Simulation summary

An ordered monolayer of the amine C10H6F17N (R-NH2 → RNH2*, R = 1H,1H,2H,2H-perfluorodecyl) on bare CoSi2(111), ending in a Si-Co-Si trilayer (3.28 molecules per nm², 2 per cell) was studied in optB88-vdW on rev-vdW-DF2 geometries (remark: not checked against measurements), where its monolayer formation energy per molecule from the uncoated substrate and the vapor (negative values favorable) equals -1.83 eV.
Within HSE06, interstitial O in β-Ga2O3 (C2/m) (net spin 1 μB at charge +1 and 0 μB at charge 0) (remark: such values missed their lab check) is found to have a PL FWHM (0 K, electron capture, initial charge +1) of 0.60 eV.
Within HSE06 ΔSCF on HSE06+D3(BJ) geometries, an O atom (bonded to 4 Hf at 2.02 to 2.71 Å; 2.3 Å from the defect's centre; 4.8 Å into the amorphous HfO2 from the interface) at an O vacancy (charge 0; 5.2 Å into the amorphous HfO2 from the interface) in a stack of a-HfO2/ML-WS2 (remark: atoms' shifts narrowly missed their lab check; one small model of the interface) is found to have an E_B − ⟨E_B⟩ for O 1s (average taken inside the amorphous HfO2 without the defect) of 0.35 eV.
Within HSE06, the H-Ti pair (H_i–Ti_Si) in 4H-silicon carbide (4H polytype, charge 0, spin 1/2, on the quasi-cubic site of Si, about Cs symmetry, nucleus: Ti with 1 H at 1.78 Å and 5 C at 1.98 to 2.55 Å, part of the defect and with the most spin) (remark: transition-metal guests' couplings missed their lab check; this charge is never the stable one; much of the isotropic part may be the PAW potential's error; the orbital term is left out, and may be large) is found to have an A_iso(⁴⁷Ti) of 37.1 MHz.
Within r²SCAN+rVV10, the etch step *Al + *OH + HF(g) → *Al-F + H2O(g) (HF turning OH into H2O; once the site has reacted with 1 HF) on α-Al2O3 (1-102) surface without adsorbates (1.22 nm² cell) (remark: not checked against measurements; other bonds change too) is found to have a ΔE_rxn (separated reactants → separated products, best site found) of 0.08 eV.
the Si vacancy-3H complex in the near-interface region of SiO2 on strained Si0.75Ge0.25(001) matched to Si (3.5 Å into the Si0.75Ge0.25 from interface 1) was studied in HSE06 (remark: one site in one model), where its net spin moment, q = 0 equals 1 μ_B and its peak single-atom spin from Hirshfeld population analysis, on Ge, in the 0 charge state equals 0.51 μ_B.
gaseous ZrF(NMe2) (name: (dimethylamido)fluorozirconium) was studied in binary-encounter-Bethe (BEB) theory on G0W0 levels//ωB97X-D3(BJ) (remark: not checked against measurements; a ground state's spin is unsure), where its Maxwellian-averaged ionization rate coefficient at an electron temperature of 2 eV equals 1.8e-15 m³/s, its Maxwellian-averaged ionization rate coefficient at an electron temperature of 3 eV equals 8e-15 m³/s, its Maxwellian-averaged ionization rate coefficient at an electron temperature of 5 eV equals 3.3e-14 m³/s and its Maxwellian-averaged ionization rate coefficient at an electron temperature of 10 eV equals 1.3e-13 m³/s.
An O atom (bonded to 1 Ga and 3 Zn; 3.15 Å from the defect) at interstitial H (charge +1; as a hydroxyl; nearest metals In at 2.7 Å, In at 2.8 Å, Zn at 2.8 Å, Zn at 2.8 Å and Ga at 3.1 Å) in amorphous oxide with a metal composition of In:Ga:Zn = 2:1:3 was studied in r2SCAN (remark: not checked against measurements; a learned potential made the glass; includes a lasting rearrangement of the glass; without the cell's charged background, about 0.2 eV higher per unit of positive charge; with the core hole its sign may differ), where its initial-state O 1s core-level shift (CLS) from the mean O binding energy in the defect-free film equals -0.10 eV and its initial-state ΔBE(O 1s) vs. the same atom without the defect equals -0.28 eV.
Within r²SCAN+rVV10, the reaction O-Ga(NMe2)2* + H → O-Ga(NMe2)* + HNMe2 (ligand's removal by a hydrogen atom; following O-H* + Ga(NMe2)3 → O-Ga(NMe2)2* + HNMe2; the grafted Ga is bonded to one O and one OH of the surface) on alpha-cristobalite SiO2 (101) surface, single silanol coverage 4.9 /nm² (1.63 nm² cell) (remark: the saddle may be that of another motion) is found to have a Bader charge of reacting Ga (TS) of 1.82 e, a Bader charge of reacting N (TS) of -1.20 e and a Bader charge of reacting H (TS) of 0.00 e.
Os migration by the vacancy mechanism in NbN (P-6m2) (on Nb's site, paired with a vacancy of Nb, rich limits set by the pure elements or spontaneous vacancies, ignoring other compounds) was studied in optB86b-vdW on r²SCAN geometries (remark: the same calculation in r2SCAN missed its lab check; diffusion in real samples may be far faster), where its Nb-rich activation energy for diffusion via equilibrium vacancies equals 5.96 eV and its N-rich activation energy for diffusion via equilibrium vacancies equals 3.29 eV.
Within RPBE//rev-vdW-DF2, the dissociation of adsorbed HCOOH into adsorbed CHOH and O on N(CH3)2-precovered Mo(321) (3.6 N(CH3)2 per nm²) (1.11 nm² cell) is found to have an activation energy from the adsorbed reactant of 0.40 eV and a change in transition-state energy from the clean surface, with both energies relative to the gas of 0.46 eV.
Within r²SCAN on r²SCAN+rVV10 geometries, a surface Zn atom (bonded to 4 O; 1.3 Å below the adsorbate-free surface's top heavy atom) beside intact adsorbed iPrOH on hydroxylated wurtzite ZnO(0001), with 5.6 bridging OH per nm² (coverage 0.92 per nm²) (remark: the slab has an unscreened polarization field; at best metastable, as a reacted form is lower; a bond of the surface opens) is found to have a Bader charge on Zn in the ground state of 1.29 e and a Bader charge on core-ionised Zn, counting the hole's positive charge of 1.86 e.
Within rev-vdW-DF2, the band of the rock of NH2 bonded to Ga (mixed with the wag of NH2 bonded to Ga and Hf; twist of NH2 bonded to Ga and Hf; the higher in wavenumber of 2 such; one mode per cell) at the reacting site after the step N-H* + HfCl4 → N-HfCl3* + HCl on GaN(10-10) surface with each top-layer Ga capped by one NH2 and each top-layer N by one H (1.0 nm² cell) (remark: the product may have lower forms) is found to have a harmonic frequency ω of 926 cm^-1.
Within r2SCAN, an O atom (bonded to 1 Ga and 2 Zn; 3.30 Å from the defect) at an O vacancy (charge 0; the missing O was bonded to 1 Ga and 3 Zn; nearest metals Zn at 1.5 Å, Ga at 1.6 Å, Zn at 2.0 Å, Zn at 2.7 Å and Zn at 3.5 Å) in amorphous In-Ga-Zn oxide (In:Ga:Zn = 1:3:6) (remark: not checked against measurements; a learned potential made the glass; with the core hole its sign may differ) is found to have an initial-state O 1s core-level shift (CLS) from the mean O binding energy in the defect-free film of -0.47 eV and an initial-state ΔBE(O 1s) vs. the same atom without the defect of -0.52 eV.
The band of the antisymmetric Rh-C stretch of C bonded to O and three Rh (mixed with the skeletal bend at C bonded to O and three Rh; one mode per cell) at the reacting site after the step Ni(CO)4 → Ni(CO)3* + CO* on clean Rh(111) surface (1.0 nm² cell) was studied in r²SCAN+rVV10 (remark: such values missed their lab check in r2SCAN+rVV10; the product may have lower forms), where its harmonic frequency ω equals 304 cm^-1.
A freestanding 2.9 nm (10-11) film of titanium (P63/mmc) (26 atomic layers, both faces Ti-terminated and cut 0.37 Å above the next layer, 300 K, current along [11-2-3]) was studied in RPBE on rescaled r²SCAN geometries (remark: not checked against measurements; functionals differ widely on its moments), where its Sharvin conductance per unit width equals 16.1 G₀/nm, its Sharvin conductance per unit area equals 0.426 ×10¹⁵ S/m², its bulk-normalized ballistic conductance per area equals 0.636, its fraction of bulk conductivity at the same constant scattering time equals 0.431 and its ratio of majority-spin to total ballistic conductance equals 48 %.
A surface Al atom (bonded to 9 Al, and to Cl of the adsorbate; 0.1 Å above the adsorbate-free surface's top heavy atom) beside reacted Si2Cl6 (split into Cl5Si2 (on Al) and Cl (on Al)) on clean Al(111) surface (coverage 0.91 per nm²) was studied in RPBE ΔSCF on r²SCAN+rVV10 geometries (remark: its lab check passed, but had no case like this; other products may be lower), where its Al 2p3/2 BE (vs. E_F, one-point calibration to experiment) equals 72.99 eV and its Al 2p3/2 CLS relative to the substrate component equals 0.34 eV.
solution-phase oxidation of the Si-Si linkage of Si(OH)3-Si(GeH3)3 (a molecular cluster representing SiGe) by HO2⁻ in water (3 further explicit waters, etchant at 1 mol/L, multistep oxidation) was studied in B3LYP-D4/C-PCM (remark: this method missed its lab check), where its free energy rise between the two structures that determine the ωB97M-V barrier (25 °C) equals 44.9 kJ mol⁻¹.
Within ωB97M-V/C-PCM//B3LYP-D4, Si-Si bond cleavage in Si(OH)3-SiF3 (a cluster model of silicon) by HF2⁻ in aqueous solution (3 further explicit waters, etchant at 1 mol/L, associative path) (remark: this method missed its lab check) is found to have an overall free-energy barrier ΔG‡ (25 °C, largest climb from the reactants or any earlier minimum) of 22.9 kJ mol⁻¹ and a log10 of the per-bond transition state theory rate in s⁻¹ at 25 °C in 1 M etchant of 8.8.
Within PBEsol ΔSCF on r²SCAN+rVV10 geometries, an O atom (in C2H3O2; bonded to C, and to C of the surface; one of 2 alike) of reacted acetic acid (split into C2H3O2 (on C) and H (on C)) on bare (100) face of diamond, reconstructed 2×1 with symmetric dimers (coverage 0.99 per nm²) (remark: other products may be lower) is found to have an O 1s BE (vs. E_vac of the adsorbate-free surface, one-point calibration to experiment) of 537.61 eV.
Within r²SCAN molecular dynamics, the recoil ejection of Cl from the surface of AlN(0001), with NH2 on three in four of the top Al atoms and NH3 on the rest, then modified (NH2 replaced by Cl: 1.0 per nm²) (kick along the outward normal to the Cl atom, which has 1 Cl-Al bond to the surface and lies 0.22 Å below the highest atom, 1.00 nm² cell at 0 K, one trajectory after a recoil of 6.736 eV) is found to have a normal translational energy E_n of Cl at time 8.78 fs of 6.26 eV, a normal translational energy E_n of Cl at time 17.78 fs of 5.67 eV, a normal translational energy E_n of Cl at time 26.78 fs of 5.16 eV, a normal translational energy E_n of Cl at time 37.28 fs of 4.61 eV, a normal translational energy E_n of Cl at time 46.28 fs of 4.19 eV and a normal translational energy E_n of Cl at time 58.28 fs of 3.71 eV.
Within optB88-vdW//rev-vdW-DF2, the reaction (CH3)2NNH2* → CH3N(CH2)NH2* + H* on Ru(0001) precovered with 4.9 C2H5 per nm² (1.02 nm² cell) (remark: the same calculation in rev-vdW-DF2 missed its lab check on clean surfaces' barriers; the layer has a lower arrangement that the search missed; the search may have missed a lower arrangement of the layer; any barrier to entering the layer is left out) is found to have an E_TS − E(gas-phase reactant) of -0.14 eV.
the transition state for gas-phase ligand exchange between ScBr3 and SiCl4 to give ScBr2Cl and SiBrCl3 (singlet path) was studied in ωB97X-D3(BJ), where its absolute frequency of the imaginary mode equals 87 cm^-1 and its Σq_Hirshfeld (atoms of reactant 1) equals -0.01 e.
Within harmonic transition-state theory on rev-vdW-DF2, the elementary step Si2H6* → SiH3SiH2* + H* on the Co/Si-terminated CoSi(100) surface precovered by 1.3 iPr-amd nm⁻² (1.56 nm² cell, iPr-amd: N,N'-diisopropylacetamidinate) (remark: this method missed its lab check on clean surfaces' barriers; it may split as it lands) is found to have a decadic logarithm of the forward rate coefficient in s⁻¹ at 200 °C of 8.5, a decadic logarithm of the forward rate coefficient in s⁻¹ at 300 °C of 9.3 and a decadic logarithm of the forward rate coefficient in s⁻¹ at 400 °C of 9.9.
a single Bi adatom at an A step (with a square microfacet) of Pd(111) was studied in transition-state theory on r²SCAN+rVV10 with PBEsol's prefactor (remark: this method missed its lab check on barriers; the slab's magnetism may be an artefact), where its single-path rate of adatom descent at the step via the hopping mechanism at 25 °C equals 0.020 s⁻¹, its single-path rate of adatom descent at the step via the hopping mechanism at 100 °C equals 12 s⁻¹, its single-path rate of adatom descent at the step via the hopping mechanism at 250 °C equals 18000 s⁻¹ and its single-path rate of adatom descent at the step via the hopping mechanism at 400 °C equals 1e+06 s⁻¹.
The H-Nb pair (H_i–Nb_Hf) in monoclinic hafnium dioxide (charge 0, atom: Hf with 7 O at 2.03 to 2.26 Å, 3.5 Å from the defect) was studied in HSE06 ΔSCF on r²SCAN geometries (remark: such values missed their lab check, which had only other elements; the frozen core may make Hf's shifts 10 to 20% too large), where its Hf 4f core-level shift relative to the perfect crystal equals -0.16 eV.
Within harmonic transition-state theory on RPBE//rev-vdW-DF2, the reaction Ni(CH2CHCH2)* + H* → Ni* + CH3CHCH2* on Al-terminated NiAl(100) is found to have a log10 of the reverse rate coefficient in s⁻¹ per surface site at 300 °C, for unit coverages of the reacting species of 2.3.
The ligand transfer F* + Hacac → acac* + HF, which hands acac to the added Hf atom (originally bonded to 6 F) on HfF4(100) carrying one additional HfF4 formula unit (1.52 nm² cell) was studied in RPBE//r²SCAN+rVV10 (remark: not checked against measurements), where its pre-reaction adsorption energy, negative for a bound state equals -0.06 eV, its ΔE (separated reactants → separated products) equals -0.13 eV, its reaction energy from the separated reactants to the adsorbed products, before desorption equals -0.21 eV, its product desorption energy equals 0.08 eV and its net reaction energy including product desorption, relative to the separated reactants, for the lowest-energy surface form found equals -0.51 eV.
Within r2SCAN, an O atom (bonded to 1 In and 2 Ga; 3.56 Å from the defect) (the higher in shift of 2 such) at an O vacancy holding one H (charge +1; as H on metal; the missing O was bonded to 3 Ga; nearest metals Ga at 1.8 Å, Ga at 1.9 Å, Ga at 2.2 Å, Ga at 3.6 Å and Ga at 3.8 Å) in a-InGaO (In:Ga = 1:5) (remark: not checked against measurements; a learned potential made the glass; without the cell's charged background, about 0.2 eV higher per unit of positive charge; with the core hole its sign may differ) is found to have an initial-state O 1s core-level shift (CLS) from the mean O binding energy in the defect-free film of 0.45 eV and an initial-state ΔBE(O 1s) vs. the same atom without the defect of 0.49 eV.
Within harmonic transition-state theory on optB88-vdW//rev-vdW-DF2, the reaction AlH2Cl* → AlH2* + Cl* on Al-terminated D023-ZrAl3(110) (remark: the same calculation in rev-vdW-DF2 missed its lab check on barriers) is found to have a decadic logarithm of the forward rate coefficient in s⁻¹ at 200 °C of 9.4, a decadic logarithm of the forward rate coefficient in s⁻¹ at 300 °C of 10.0, a decadic logarithm of the forward rate coefficient in s⁻¹ at 400 °C of 10.4, a log10 of the reverse rate coefficient in s⁻¹ per surface site at 300 °C, for unit coverages of the reacting species of 11.1 and a base-10 logarithm of the reactive sticking coefficient at 300 °C of 0.0.
Within CCSD(T)//ωB97X-D3(BJ), the gas-phase dissociative electron attachment e⁻ + C2F5CH2OH → CF3CF2CH2⁻ (much stretched) + OH (parent molecule: 2,2,3,3,3-pentafluoro-1-propanol) (remark: not checked against measurements) is found to have a reaction threshold energy from thermochemistry at 0 K of 2.25 eV.
Within r²SCAN+rVV10, the reaction O-H* + O-Ti(NMe2)3* → (O)2Ti(NMe2)2* + HNMe2 (later ligand exchange; following O-H* + Ti(NMe2)4 → O-Ti(NMe2)3* + HNMe2; the grafted Ti is bonded to one O of the surface) on OH-functionalized Si(100)-(2×1) with one OH/H pair on each dimer, identically oriented throughout the row (1.18 nm² cell) (remark: its k-points omit Γ, so the gap may be too wide; the saddle covers only part of the step) is found to have a calculated E_gap (thin slab, incl. surface states, TS) of 1.48 eV.